First-principles data

MnO(SO4) (C2/c, #15); r2SCAN+rVV10; theoretical energy band gap 0.98 eV
Li2SiO3 (Cmc21); DD-r2SCANH; theoretical energy band gap 9.62 eV
GeS2 (P-3m1); GGA-PBE; theoretical energy band gap 0.70 eV [expt.: GeS2 (phase not stated): band gap = 3.4 eV]
YHfPt2 (Pmmn, #59); r²SCAN; theoretical energy band gap 0.00 eV
LiIrCdH6 (F-43m); r²SCAN; theoretical energy band gap 3.80 eV
BiSb3S6 (Pmc21, #26); HSE; theoretical energy band gap 1.83 eV
K2Hg6S7 (P-421m, #113); HSEsol; theoretical energy band gap 1.42 eV [expt.: band gap = 1.51 eV]
Li2MgAs2 (P-421m, #113); HSEsol; theoretical energy band gap 0.00 eV
rhombohedral perovskite BiAlO3; DD-RSH-CAM with spin-orbit coupling; theoretical energy band gap 4.26 eV
LaEu2Pt7B2 (R-3m); r²SCAN; theoretical energy band gap 0.00 eV
Os3As2P4 (Pmn21); HSE; theoretical energy band gap 1.36 eV
rhombohedral barium titanate (R3m, #160); HSE; theoretical energy band gap 3.83 eV [expt.: BaTiO3 (P4mm): band gap = 3.3 eV (n-type)]
CuMnF4 (P21/c, #14); r²SCAN; theoretical energy band gap 0.40 eV
NaZn4AsP2 (R-3m, #166); r2SCANh; theoretical energy band gap 1.16 eV
SrTi2N2Br4 (P21/m, #11); HSE; theoretical energy band gap 1.48 eV
calcium diazenide (CaN2) (I4/mmm, #139); HSE; theoretical energy band gap 0.84 eV
Zn2O(SeO4) (C2/c, #15), no spin; r²SCAN; theoretical energy band gap 1.90 eV
Mg2As2O5 (C2/c); GGA-PBE; theoretical energy band gap 4.24 eV
Ba2BiSbO6 (R-3); HSE; theoretical energy band gap 2.89 eV
CaMg9O10 (Cmmm, #65); HSE; theoretical energy band gap 5.93 eV
La2HfN2Se2 (I4/mmm); an optimally tuned hybrid with spin-orbit coupling; theoretical energy band gap 1.86 eV
Li4MgAs2 (R3m); HSE; theoretical energy band gap 1.71 eV
Zn5Te3S2 (I-4m2, #119); r2SCAN+rVV10; theoretical energy band gap 1.45 eV
Ta3I4Cl3 (Pa-3, #205); rev-vdW-DF2; theoretical energy band gap 1.27 eV
Dy4Rh7Sn6 (Im-3m, #229); r²SCAN (remark: 4f levels left out); theoretical energy band gap 0.00 eV
TlIBr (I4/mmm, #139); HSE; theoretical energy band gap 2.33 eV
KN2(NH2) (Cmme, #67), start: HSE06; GW (G₀W₀@HSE06); theoretical energy band gap 5.78 eV
chlorine nitrate (NO3Cl) (P212121, #19); HSE06+D3; theoretical energy band gap 5.20 eV
Cd2CoFeO6 (P-1, #2); r2SCAN+U; theoretical energy band gap 0.00 eV
CsBiO2 (C2/c, #15); r2SCANh; theoretical energy band gap 3.38 eV
Fe2NI (Pna21, #33); r2SCAN+rVV10; theoretical energy band gap 0.31 eV
Ti3ZnN (Pm-3m); r²SCAN; theoretical energy band gap 0.00 eV